Calculated properties

thermal (plasma-free) ALD of Pt on Pt(111), PtF₆ + HCOOH chemistry, doses: 10 Pa for 2 s then 100 Pa for 10 s, with 5 s purges
functional: a mean-field microkinetic model on RPBE//rev-vdW-DF2 (worse than guessing on published processes)
remark: this model missed its lab check; no growth of Pt; that may be false, as this functional puts deposition too far uphill
net Pt growth per cycle (100 °C): -0.016 atoms/nm²